Computed values

Q: What does PBE+D3(BJ) give for a neutral W vacancy (site 3 of 3) in NbW3S4Se4 (P3m1) (36-atom cell)?
A: The mean radial shift ⟨Δr⟩ of the defect's first neighbours (negative if inward) is -0.003 angstrom and the maximum change in position of a host atom is 0.153 angstrom.

Task: estimate the rVV10 result for a neutral Pb vacancy in SnPbGe2Se4 (Pm) (32-atom cell).
Answer: mean radial shift ⟨Δr⟩ of the defect's first neighbours (negative if inward) -0.092 angstrom and maximum change in position of a host atom 1.097 angstrom

Q: What does DFT (LDA) give for a neutral Pt vacancy in YPtCu4 (F-43m) (24-atom cell)?
A: The mean radial shift ⟨Δr⟩ of the defect's first neighbours (negative if inward) is 0.014 angstrom and the maximum change in position of a host atom is 0.026 angstrom.

Task: estimate the DFT-PBE result for the neutral point defect Vac$_{\mathrm{Li}}$ in Ga$_4$RuLi (P4/mmm) (simulation box of 24 atoms).
Answer: mean radial shift ⟨Δr⟩ of the defect's first neighbours (negative if inward) -0.063 angstrom and maximum change in position of a host atom 0.089 angstrom

Q: What does r²SCAN+rVV10 give for a neutral antimony-site vacancy (V_Sb) in GeBiSbTe₄ (R3m, No. 160) (28-site supercell)?
A: The mean radial shift ⟨Δr⟩ of the defect's first neighbours (negative if inward) is -0.037 angstrom and the maximum change in position of a host atom is 0.283 angstrom.

Task: estimate the DFT-r2SCAN result for a neutral O vacancy in MnAl2O4 spinel (Fd-3m) (56-atom cell).
Answer: mean radial shift ⟨Δr⟩ of the defect's first neighbours (negative if inward) -0.072 angstrom and maximum change in position of a host atom 0.333 angstrom

Q: What does DFT-PBE give for the neutral point defect Cu$_{\mathrm{Ga}}$ in GaAlCu$_2$O$_4$ (P-3m1) (simulation box of 32 atoms)?
A: The mean radial shift ⟨Δr⟩ of the defect's first neighbours (negative if inward) is 0.032 angstrom and the maximum change in position of a host atom is 0.032 angstrom.

Task: estimate the DFT-PBEsol result for the neutral point defect Vac$_{\mathrm{O}}$ (next to 1 Ge) in MgGeFe$_4$O$_8$ (F-43m) (simulation box of 28 atoms) (remark: doubtful: the result may have an error that comes from the set-up or the analysis).
Answer: mean radial shift ⟨Δr⟩ of the defect's first neighbours (negative if inward) -0.178 angstrom

Task: estimate the DFT-PBE result for a neutral aluminum-site vacancy (V_Al) (site 2 of 3) in TiTaAgAl₃ (Amm2, No. 38) (36-site supercell).
Answer: mean radial shift ⟨Δr⟩ of the defect's first neighbours (negative if inward) -0.021 angstrom and maximum change in position of a host atom 0.091 angstrom

Q: What does DFT-PBEsol give for the neutral point defect Ga$_{\mathrm{Al}}$ in AlGa$_2$PAs$_2$ (Imm2) (simulation box of 30 atoms)?
A: The mean radial shift ⟨Δr⟩ of the defect's first neighbours (negative if inward) is -0.004 angstrom and the maximum change in position of a host atom is 0.008 angstrom.

Task: estimate the r²SCAN+D3(BJ) result for the neutral point defect Vac$_{\mathrm{S}}$ (site 3 of 7) in Pt$_2$Hf$_2$S$_7$Se (P1) (simulation box of 24 atoms).
Answer: mean radial shift ⟨Δr⟩ of the defect's first neighbours (negative if inward) 0.241 angstrom and maximum change in position of a host atom 0.652 angstrom

Task: estimate the DFT-PBEsol result for the neutral point defect Vac$_{\mathrm{Hf}}$ in Hf$_2$S (dihafnium sulfide) (P6$_3$/mmc) (simulation box of 24 atoms).
Answer: mean radial shift ⟨Δr⟩ of the defect's first neighbours (negative if inward) -0.004 angstrom and maximum change in position of a host atom 0.070 angstrom

Task: estimate the DFT-r2SCAN result for the neutral point defect Vac$_{\mathrm{Hg}}$ (site 2 of 3) in ordered Cd$_{0.5}$Hg$_{0.5}$Te (Cm) (simulation box of 36 atoms).
Answer: mean radial shift ⟨Δr⟩ of the defect's first neighbours (negative if inward) -0.268 angstrom and maximum change in position of a host atom 0.285 angstrom

Q: What does PBE+D3(BJ) give for a neutral S vacancy (next to 3 W) in TaWS2Se2 (P3m1) (24-atom cell)?
A: The mean radial shift ⟨Δr⟩ of the defect's first neighbours (negative if inward) is -0.043 angstrom and the maximum change in position of a host atom is 0.044 angstrom.

Q: What does DFT-PBEsol give for a neutral Ag-on-Sn antisite (site 2 of 2) in Au3Ag3Sn2 (P-6m2) (24-atom cell)?
A: The mean radial shift ⟨Δr⟩ of the defect's first neighbours (negative if inward) is -0.042 angstrom and the maximum change in position of a host atom is 0.049 angstrom.

Task: estimate the DFT-PBE result for the neutral point defect Vac$_{\mathrm{C}}$ (next to 2 Ti and 4 Zr) in ordered Zr$_{0.5}$Ti$_{0.5}$C (P4/mmm) (simulation box of 32 atoms).
Answer: mean radial shift ⟨Δr⟩ of the defect's first neighbours (negative if inward) 0.071 angstrom and maximum change in position of a host atom 0.135 angstrom